Q: What does PBEsol give for substitutional Pb on the Ti site in ZrTiN<sub>2</sub> [R-3m, No. 166] (1 in every 7 substituted)?
A: The electronic DOS in a window of about ±0.4 eV centered on the Fermi energy is 0.366 states/eV per atom.

Task: estimate the revPBE result for Rb substituting for Ba in BaPtSi3 [I4mm] (1 in 5).
Answer: electronic DOS in a window of about ±0.4 eV centered on the Fermi energy 0.330 states/eV per atom

Q: What does PBE give for WMoN2 [P3m1]?
A: The electronic DOS in a window of about ±0.4 eV centered on the Fermi energy is 0.402 states/eV per atom.

Q: What does optB88-vdW give for Mo3CrN4 [P-3m1]?
A: The electronic DOS in a window of about ±0.4 eV centered on the Fermi energy is 0.500 states/eV per atom.